Calculated properties

Calculations on Ga1 N1 Zr2 (space group R3̄m) with r2SCAN yield a minimum optical phonon frequency ω_min at the Γ point (imaginary modes negative) of 123.5 1/cm.

Calculations on Cu1 Ru2 W1 (space group Pmmm) with SOGGA11 yield a minimum optical phonon frequency ω_min at the Γ point (imaginary modes negative) of -36.13 1/cm.

With HSE06, we obtain for Al1 As3 In3 P1 (space group Pmm2) (at 4 GPa) a minimum optical phonon frequency ω_min at the Γ point (imaginary modes negative) of 45.25 1/cm.

Calculations on zircon-type LuVO4 (space group I41/amd) (+1.2% uniaxial strain along [001]) with PBEsol yield a minimum optical phonon frequency ω_min at the Γ point (imaginary modes negative) of 95.64 1/cm, an average electronic part of the relative permittivity of 4.497, a long-wavelength index of refraction (isotropic average) of 2.121 and a double refraction (ne − no) of 0.195.

Calculations on Ru2NiAl3 (space group P4/mmm) with HSE06 yield a minimum optical phonon frequency ω_min at the Γ point (imaginary modes negative) of 122.4 1/cm.

Calculations on Al5AsSb4 (space group R3m) with HSEsol yield a minimum optical phonon frequency ω_min at the Γ point (imaginary modes negative) of 40.62 1/cm.

Calculations on Ag2 Ga1 Sr1 (space group R3̄m) (+1.6% uniaxial strain along [1-100]) with HSE06 yield a minimum optical phonon frequency ω_min at the Γ point (imaginary modes negative) of 43.09 1/cm.

Calculations on Ba1 N2 Si1 (space group I4̄2d) (+2.4% biaxial strain in the (110) plane) with SOGGA11 yield a minimum optical phonon frequency ω_min at the Γ point (imaginary modes negative) of 62.86 1/cm, an average electronic part of the relative permittivity of 5.959 and a long-wavelength index of refraction (isotropic average) of 2.441.

With rVV10, we obtain for B1 H1 S1 (space group P2₁/m) a minimum optical phonon frequency ω_min at the Γ point (imaginary modes negative) of 57.89 1/cm.

With PBEsol, we obtain for In2Ga3Sb5 (space group Imm2) a minimum optical phonon frequency ω_min at the Γ point (imaginary modes negative) of 34.36 1/cm, an average κL at 300 K of 9.461 W/(m·K) and a lattice thermal conductivity (κxx + κyy + κzz)/3 at 300 K with one isotope per element of 9.529 W/(m·K).

With r2SCAN, we obtain for InGaBP3 (space group Imm2) a minimum optical phonon frequency ω_min at the Γ point (imaginary modes negative) of 74.80 1/cm, an average κL at 300 K of 23.60 W/(m·K) and a lattice thermal conductivity (κxx + κyy + κzz)/3 at 300 K with one isotope per element of 24.03 W/(m·K).

With PET-OMat-S (machine-learned potential), we obtain for Ba2Bi3 (space group Immm) a minimum optical phonon frequency ω_min at the Γ point (imaginary modes negative) of 41.39 1/cm.

With CHGNet 0.3.0 (machine-learned potential), we obtain for Cu4Hg2SiGeS8 (space group Pm) (+1% uniaxial strain along [100]) a minimum optical phonon frequency ω_min at the Γ point (imaginary modes negative) of 23.05 1/cm.

With SevenNet-0 (machine-learned potential), we obtain for Cu2 O5 Zn3 (space group R3m) a minimum optical phonon frequency ω_min at the Γ point (imaginary modes negative) of 41.82 1/cm.

Calculations on Ag1 Al4 Cu1 (space group P4/mcc) with HSE06 yield a minimum optical phonon frequency ω_min at the Γ point (imaginary modes negative) of 59.15 1/cm.

With SevenNet-0 (machine-learned potential), we obtain for F1 Na3 O4 Se1 (space group P4̄3m) a minimum optical phonon frequency ω_min at the Γ point (imaginary modes negative) of 103.0 1/cm.

Calculations on Ba2ZnTe2F2 (space group P-4m2) (+3.38% shear strain between [001] and [100]) with PBEsol yield a minimum optical phonon frequency ω_min at the Γ point (imaginary modes negative) of 59.78 1/cm, an average electronic part of the relative permittivity of 5.871 and a long-wavelength index of refraction (isotropic average) of 2.423.

Calculations on NbWAsP (space group Imm2) with PET-OMat-S (machine-learned potential) yield a minimum optical phonon frequency ω_min at the Γ point (imaginary modes negative) of 143.0 1/cm.

Calculations on 2H-MoTe2 (space group P63/mmc) (+1% uniaxial strain along [11-20], other dimensions held) with rev-vdW-DF2 yield a minimum optical phonon frequency ω_min at the Γ point (imaginary modes negative) of 24.09 1/cm.

Calculations on Ca3 Cl3 S2 Se1 Tl3 (space group Cm) (+2% uniaxial strain along [100]) with rVV10 yield a minimum optical phonon frequency ω_min at the Γ point (imaginary modes negative) of 41.26 1/cm.

With PBEsol, we obtain for C1 Hf3 O2 (space group Immm) a minimum optical phonon frequency ω_min at the Γ point (imaginary modes negative) of 63.20 1/cm.

With PET-OMat-S (machine-learned potential), we obtain for Ge1 La2 Pt1 (space group Amm2) a minimum optical phonon frequency ω_min at the Γ point (imaginary modes negative) of 64.59 1/cm.

Calculations on Au1 Pt1 Ti1 (space group P4/nmm) with PET-MAD-S 1.6 (machine-learned potential) yield a minimum optical phonon frequency ω_min at the Γ point (imaginary modes negative) of 57.82 1/cm.

With LDA, we obtain for Cl1 H3 Si1 (space group Cmc2₁) (at 4 GPa) a minimum optical phonon frequency ω_min at the Γ point (imaginary modes negative) of 77.17 1/cm.

With HSE06, we obtain for B6 Hf2 Mg1 (space group P6/mmm) a minimum optical phonon frequency ω_min at the Γ point (imaginary modes negative) of 173.2 1/cm.

Calculations on Ge5 Sn3 (space group P4̄m2) with PET-MAD-S 1.6 (machine-learned potential) yield a minimum optical phonon frequency ω_min at the Γ point (imaginary modes negative) of 48.94 1/cm.

With r2SCAN, we obtain for GdCuMnGe2 (space group I-4m2) a minimum optical phonon frequency ω_min at the Γ point (imaginary modes negative) of 91.37 1/cm.

With LDA, we obtain for Cl1 Ga1 S1 (space group P2₁/m) a minimum optical phonon frequency ω_min at the Γ point (imaginary modes negative) of 65.90 1/cm.

With PBEsol, we obtain for Mg2 N3 Ta1 (space group Cmc2₁) a minimum optical phonon frequency ω_min at the Γ point (imaginary modes negative) of 131.8 1/cm, an average κL at 300 K of 29.12 W/(m·K) and a lattice thermal conductivity (κxx + κyy + κzz)/3 at 300 K with one isotope per element of 29.77 W/(m·K).

Calculations on F1 Se1 Y1 (space group P4/nmm) with PBEsol yield a minimum optical phonon frequency ω_min at the Γ point (imaginary modes negative) of -137.6 1/cm.

With r2SCAN, we obtain for As2 Cd2 K1 Rb1 (space group P3̄m1) (on the lattice of RbKCd2P2) a minimum optical phonon frequency ω_min at the Γ point (imaginary modes negative) of 44.49 1/cm.

Calculations on Al1 In1 Mn1 (space group P4₂/mmc) with SevenNet-l3i5 (machine-learned potential) (remark: not the ground state) yield a minimum optical phonon frequency ω_min at the Γ point (imaginary modes negative) of 37.88 1/cm.